Computed values

[r2SCAN+U] CrZr₂O₆ in P1̄: largest atomic moment = 1.85 μB, magnetisation = 0.24 T, lead of parallel spins over the best other order = 1 meV per magnetic atom
[r2SCAN+U] Pr₂CuFeO₆ in P2₁/c: free path beyond which half of the heat is carried at 300 K by the Boltzmann equation in r2SCAN+U = 47.3 nm, share of the heat-carrying phonons' scattering that is by four-phonon collisions at 300 K by the Boltzmann equation in r2SCAN+U = 4.3 %